Computed values

manganese orthoborate (Mn3(BO3)2) (space group Pnnm, #58), (011) surface plane, outermost layer O, subsurface MnO, from the bulk band edges
functional: HSE06 hybrid DFT
electron affinity (EA): 1.57 eV